Simulation summary

Pbcn ZrO$_{2}$ (110) slab in vacuum (4 cation layers), Miller indices referred to a 5.0 × 5.6 × 5.2 Å cell, clean surface by LDA on r2SCAN+rVV10 geometries (remark: not checked against measurements; the Pbcn crystal isn't quite a minimum; it may have no barrier to the lower form; only metastable) → surface energy (mean of both faces) 1.46 J/m2, energy relative to the bulk monoclinic (P21/c) phase 642.8 meV per cation, magnitude of the difference between its faces' vacuum levels 0.00 eV